First-principles data

Task: estimate the r²SCAN+rVV10 result for Sn2GeO6 (P-31m).
Answer: volume 10.7 Å³/atom

Q: What does r²SCAN+rVV10 give for the (111) surface of BaMgP2 (Pnma) (remark: perhaps lowered by a distortion)?
A: The surface energy is 0.72 J/m2.

Q: What does r²SCAN+U+rVV10 give for Ni2SnRuO6 (Pmn21)?
A: The net moment is 0.00 μB/atom.

Q: What does DFT-r2SCAN give for TcAu2Tl5 (P21/m)?
A: The energy of formation is 0.01 eV/atom.

Q: What does r²SCAN+rVV10 give for RhTiS3 (P3) (remark: the magnetic order is undecided)?
A: The largest atomic moment is 0.20 μB, the magnetisation is 0.01 T, the size of the spin polarisation at Fermi level is 7 % and the lead of parallel spins over the best other order is 0.0 meV per magnetic atom.

Task: estimate the r²SCAN+U result for CuBe2O3 (P42/mmc).
Answer: energy of formation -2.28 eV/atom

Q: What does DFT-r2SCAN give for NaMoRe2O6 (P-1)?
A: The energy of formation is -1.80 eV/atom.

Q: What does DFT-PBEsol give for ScNi3H (Pm-3m)?
A: The bulk modulus is 176 GPa.